{"formula": "monoclinic (P21/c) HfO2", "case": "clamped to the polar phase's (111) plane at +2% biaxial strain, in its own lowest orientation", "xc": "DFT-LDA", "remark": "not checked against measurements", "shortest pseudocubic lattice parameter [Å]": 4.884, "intermediate axis length of the pseudocubic unit cell [Å]": 5.043, "longest pseudocubic lattice constant [Å]": 5.263}
{"formula": "the gas-phase dissociative electron attachment e⁻ + MeCN → CH2CN⁻ + H", "case": "parent molecule: acetonitrile", "xc": "CCSD(T)//ωB97X-D3(BJ)", "remark": "not checked against measurements", "thermochemical threshold E_th(0 K) [eV]": 2.58}
{"formula": "MgAl2O4 spinel", "sg": "Fd-3m", "case": "La on Al's site", "xc": "hybrid DFT (HSE06)", "no-phonon line energy for electron trapping by the defect in charge state +1 [eV]": 6.67, "Franck–Condon relaxation energy on electron trapping by the +1 charge state [eV]": 0.88, "average phonon energy ⟨ħω⟩ for electron trapping at a defect of charge +1 [meV]": 75, "lower bound on the electron–phonon coupling strength (Huang–Rhys S) for electron capture at defect charge +1": 11.7, "classical barrier for nonradiative electron capture in the +1 charge state [eV]": 9.47, "photoluminescence peak energy for radiative recombination of a conduction-band electron with the defect in charge state +1 [eV]": 5.79}
{"formula": "Al3Ti", "sg": "I4/mmm", "case": "interstitial Al, D022 structure", "xc": "PBEsol + transition-state theory with r2SCAN vibrations", "remark": "the same calculation in r2SCAN missed its lab check on diffusion in compounds", "log10 D_d ∥ c (defect diffusivity in cm²/s, T = 300 °C)": -14.3}